First-principles data

Task: estimate the r²SCAN+rVV10 result for the reaction AlH3(NMe3) → AlH3* + NMe3* (AlH3(NMe3) = trihydrido(trimethylamine)aluminium) at a full inhibitor layer of aniline (bound by aniline → C6H6N* + ½ H2; 5.4 per nm²), less one molecule per cell, on pristine Cu(111) (slab cell with a surface area of 1.48 nm²) (remark: includes a rearrangement of the surface).
Answer: Al–N distance between the reacting atoms in the transition state 2.55 angstrom, Al–Cu distance between the reacting atoms in the transition state 2.82 angstrom and N–Cu distance between the reacting atoms in the transition state 4.21 angstrom